First-principles data

At the r²SCAN level, NbRhIr [Pnma] shows a formation energy from the elements of -0.57 eV atom⁻¹.

According to r²SCAN, orthorhombic Au5In2Pt [Pmm2, #25] has a formation energy from the elements of -0.18 eV atom⁻¹.

At the HSE06 level, rhombohedral CrI6Sc [R3, #146] shows a theoretical electronic band gap of 2.00 eV.

At the r²SCAN level, CuF3Na perovskite shows a cell volume per atom of 11.7 Å³/atom.

At the r2SCAN+rVV10 level, tetragonal Ga2NaSe4Tl [I422, #97] shows a mass per unit volume of 5.82 g/cm³, an energy above the lowest-energy combination of other phases of 9 meV per atom and a cohesive energy per atom of 3.37 eV atom⁻¹.

At the PBE level, LiF5 [R3m] shows a cell volume per atom of 14.8 Å³/atom.

According to r²SCAN, tetragonal F4HgRb2 [P4/mmm, #123] has a total magnetic moment per atom of 0.00 μB/atom.

At the r²SCAN level, LuRhO3 [Pnma] shows a modulus of elasticity in shear of 77 GPa and an E of 206 GPa.

At the r²SCAN level, orthorhombic Li2MnNiO4 [Imma, #74] shows a formation energy from the elements of -1.95 eV atom⁻¹.

According to r²SCAN, hexagonal As2Be3Na3Si [P-6m2, #187] has a modulus of elasticity in shear of 29 GPa and an E of 72 GPa.

According to HSE06, rhombohedral Cl3Cs2I3Th [R3, #146] has a theoretical electronic band gap of 4.76 eV.

According to r2SCAN+rVV10, HfMoI7 [C2/m] has a mass per unit volume of 5.61 g/cm³, an energy above the lowest-energy combination of other phases of 6 meV per atom and a cohesive energy per atom of 3.27 eV atom⁻¹.

At the r2SCAN+rVV10 level, trigonal Na2O3P [P-31m, #162] shows a theoretical electronic band gap of 5.40 eV.

At the r2SCAN+rVV10 level, rhombohedral Be2EuGe2Li2 [R-3m, #166] shows a largest local moment of 6.76 μB, a μ0M of 0.00 T, a magnitude of the spin polarization at the Fermi level of 0.0 % and a FM stabilisation energy against the most favourable competing order of -8 meV per magnetic atom.

According to HSE06, hexagonal Ca4LaSb4 [P6_322, #182] has a theoretical electronic band gap of 0.00 eV.

According to r2SCAN+U, CoVO3 [P-1] has a largest local moment of 2.53 μB and a μ0M of 0.00 T.